1. Mg2SSe in P3m1, #156, (11-20) surface plane, 10.3 Å film: HSE06 electron affinity 3.00 eV
2. Li8TiO6 in P63cm, neutral O vacancy (next to 4 Li and 1 Ti), 30-atom cell, from the pure elements: PBEsol formation energy 6.42 eV
3. Ge5SiAsP5, neutral As_P defect (site 3 of 5) in a sheet, 36-atom cell: PBE (remark: doubtful) valence band maximum below the vacuum level 5.68 eV
4. Pd2In3 in P-3m1, Zn substituting for In (11-fold site), 1 in 18: PBE (remark: doubtful) electronic DOS in a window of about ±0.4 eV centered on the Fermi energy 0.344 states/eV per atom